Calculated properties

Q: What does r2SCAN meta-GGA give for a B_Ge center in germanium-I (expt. lattice, Q = -1)?
A: The Bader charge of Ge (mean over 4 atoms 2.1 Å from the defect's centre) is 0.12 e, the Bader charge of Ge (mean over 11 atoms 3.9 Å from the defect's centre) is -0.01 e and the Bader charge of Ge (mean over 4 atoms 4.7 Å from the defect's centre) is -0.01 e.

Task: estimate the r2SCAN meta-GGA result for N on O's site next to a vacancy of O in rutile GeO2 (space group P42/mnm) (charge -1, atom: Ge with 1 N at 1.80 Å and 4 O at 1.82 to 1.90 Å, 1.8 Å from the defect).
Answer: Bader charge of Ge (ground state) 2.38 e and change in the Bader charge of Ge (from the perfect crystal) -0.20 e

Task: estimate the r2SCAN meta-GGA result for Ge on Si's site next to a vacancy of Si in β-Si3N4 (space group P63/m) (charge -2, on the N site with 3 Si at 1.73 Å, atom: Ge with 4 N at 1.80 to 1.88 Å, part of the defect).
Answer: Bader charge of Ge (ground state) 2.14 e

Q: What does r²SCAN on r²SCAN+rVV10 geometries give for a surface Ge atom (bonded to H and 2 Ge, and to In of the adsorbate; 1.3 Å below the adsorbate-free surface's top heavy atom) beside reacted InMe3 (split into C2H6In (on Ge and O) and CH3 (on Si)) on Si₀.₅Ge₀.₅(100) passivated with OH on the Si end and H on the Ge end of every dimer, switching sides from one dimer to the next in the row (surface coverage 0.82 nm⁻²) (remark: one random arrangement of the alloy; other products may be lower)?
A: The Bader charge of Ge (ground state) is 0.08 e and the Bader charge of Ge (with the core hole, counting its charge) is -0.12 e.